DFT results

| crystal | case | method | remark | E_seg vs. substitutional solute in bulk Al (E_seg < 0: segregation favored) [eV] |
|---|---|---|---|---|
| titanium impurity at the CSL Σ3 (112)[1-10] symmetric tilt boundary in face-centred cubic aluminum | substituted for Al where the boundary is most open, one solute atom per 0.78 nm² of grain boundary | r2SCAN | this method missed its lab check; may depend on the cell's size | 0.20 |